Computed values

## In₂Ga₂Te₅Se (Cm)
PBEsol+D3 results
remark: doubtful: it includes the strain energy of another functional's geometry
formation enthalpy: -0.3 eV/atom

## Rh₃Al (P4/mbm)
DFT (LDA) results
remark: doubtful: it includes the strain energy of another functional's geometry
formation enthalpy: -0.5 eV/atom